Q: What does rev-vdW-DF2 give for an adlayer of NH3 on Al/Cu-terminated θ-CuAl2(101) (1.41 nm² cell) (remark: not checked against measurements)?
A: The mean adsorption energy per adsorbate (negative if bound) (0.7 per nm²) is -0.86 eV, the mean adsorption energy per adsorbate (negative if bound) (2.8 per nm²) is -0.73 eV, the mean adsorption energy per adsorbate (negative if bound) (4.3 per nm²) is -0.68 eV, the mean adsorption energy per adsorbate (negative if bound) (5.7 per nm²) is -0.54 eV and the mean adsorption energy per adsorbate (negative if bound) (6.4 per nm²) is -0.46 eV.